{"compound": "Mn₄Ca₅O₁₀", "space_group": "C2, monoclinic", "method": "DFT-HSE06", "bandgap calculated with the HSE06 hybrid functional [eV]": 2.39}